Calculated properties

Q: What does r²SCAN+rVV10 give for H2O adsorbed on a full inhibitor layer of benzotriazole (bound by benzotriazole + NH2* → C6H4N3* + NH3; 3.4 per nm²) on amorphous Si3N4 with 4.3 NH2 and 4.3 NH per nm² (1.16 nm² cell) (remark: one patch of a glass that a learned potential made; the slab has a lower form)?
A: The minimum interatomic distance between H of the adsorbed molecule and N of the substrate surface is 2.00 Å, the minimum interatomic distance between O of the adsorbed molecule and H of the substrate surface is 2.14 Å and the Bader charge of the adsorbate is -0.03 e.